DFT results

rearranged form of fluorinated wurtzite ZnO(10-10), with F, recoil ejection of F from the surface, 7.238 eV primary knock-on atom F, 1.93 Å deeper than the outermost atom, 3 F–Zn bonds to the slab, directed along the normal toward vacuum, 1.34 nm² cell, 0 K, one simulation
functional: r²SCAN molecular dynamics
height of the F atom above its initial position at 64.09 fs: 3.54 Å
height of the F atom above its initial position at 81.53 fs: 4.06 Å

Mo(110), with half a layer of O in threefold hollows (2×1), then modified (added F: 7.2 per nm²), recoil ejection of F from the surface, 5.287 eV primary knock-on atom F, 0.02 Å deeper than the outermost atom, 3 F–Mo bonds to the slab, directed along the normal toward vacuum, 1.12 nm² cell, 0 K, one simulation
functional: r²SCAN molecular dynamics
height of the F atom above its initial position at 7.6 fs: 0.54 Å
height of the F atom above its initial position at 16.56 fs: 1.07 Å
height of the F atom above its initial position at 25.85 fs: 1.50 Å
height of the F atom above its initial position at 39.94 fs: 2.03 Å
height of the F atom above its initial position at 56.84 fs: 2.56 Å

initially bare MgO(100), with O replaced by 2 F at 5.7 per nm², recoil ejection of F from the surface, single recoil event of 10.26 eV, outermost F knocked outward at 0° to the surface normal, 3 F-Mg bonds to the substrate, 1.41 nm² supercell at 0 K
functional: r²SCAN molecular dynamics
remark: the fragment may still share charge with the slab where its flight was stopped
height of the F atom above its initial position at 5.31 fs: 0.54 Å
height of the F atom above its initial position at 10.78 fs: 1.08 Å
height of the F atom above its initial position at 15.6 fs: 1.52 Å
height of the F atom above its initial position at 21.82 fs: 2.05 Å
height of the F atom above its initial position at 28.63 fs: 2.58 Å
height of the F atom above its initial position at 34.81 fs: 3.01 Å

initially bare diamond(100), with symmetric dimers (2×1), then modified (added F: 7.9 per nm²), recoil ejection of F from the surface, individual trajectory of fluorine recoiling perpendicularly outward from the very top of the slab, initial kinetic energy 5.645 eV, 1 F–C bond to the surface, 0 K, 1.01 nm² cell
functional: r²SCAN molecular dynamics
height of the F atom above its initial position at 7.58 fs: 0.53 Å
height of the F atom above its initial position at 17.68 fs: 1.05 Å
height of the F atom above its initial position at 32.22 fs: 1.55 Å
height of the F atom above its initial position at 50.41 fs: 2.02 Å